First-principles data

We ran rev-vdW-DF2//r2SCAN+rVV10 on the reaction GeH3SiH3(g) + H* → SiH3* + GeH4(g) (exchange with a surface group; the molecule's Si atom gives one of its own H atoms to the leaving group, and takes the surface's) at a surface Ge atom on hydrogen-terminated Ge(001)-2×1 surface (2.56 nm² surface cell) (remark: not checked against measurements; a higher saddle may lie on the way; a lower path may exist) and found that its surface reaction barrier from the adsorbed reactant, E_act is 2.26 eV, its transition state energy with respect to the isolated reactants is 1.92 eV, its reverse activation energy from the adsorbed products is 2.37 eV and its overall kinetic barrier for reaction and desorption (largest cumulative climb between any state and a later one) is 2.26 eV.

We ran RPBE//r2SCAN+rVV10 on the reaction N-H* + BF3 → N-BF2* + HF (first ligand exchange) on β-Si3N4(0001) with 6.0 NH2 and 6.0 NH per nm² (1.50 nm² cell) (remark: r2SCAN+rVV10 missed its lab check on barriers; a lower path may exist) and found that its E(TS) − E(adsorbed reactants) is 1.85 eV, its E_TS relative to the separated reactants is 1.06 eV and its reverse activation energy relative to the adsorbed products is 0.82 eV.

When the etch step (*Si)2(*SiCl)SiCl + H2O(g) + H2O(g) → (*Si)2(*SiCl)Si(OH) + HCl(g) + H2O(g) (H2O replacing Cl, with a second H2O as the proton's relay) on Si(100)-(2×1):Cl with one Cl per dimer atom (1.18 nm² surface cell) is calculated with HSE06-D3(BJ)//r2SCAN+rVV10 with a ωB97M-V cluster correction (remark: r2SCAN+rVV10 missed its lab check on barriers), the energy barrier measured from the path's initial state is 0.36 eV.

When the etch step (*CH2)SiF2(CH3) + HF(g) + NH3(g) → *CH3 + NH3(g) + SiF3(CH3)(g) (HF breaking the last Si-C back bond, with NH3 as the proton's relay) on α-cristobalite SiO2(101) with 4.9 single silanols per nm² (1.63 nm² cell) is calculated with HSE06-D3(BJ)//r2SCAN+rVV10 with a CCSD(T) cluster correction (remark: r2SCAN+rVV10 missed its lab check on barriers; a higher saddle may lie on the way; a proton is already shared or passed in the adsorbed state; the saddle covers only a later part of the step), the E(TS) − E(adsorbed reactants) is 1.79 eV.